Computed values

Fe2VAl [Fm-3m]; r2SCAN; cell volume per atom 11 Å³/atom
Cs2KSb [F-43m]; HSE06; computed bandgap 1.6 eV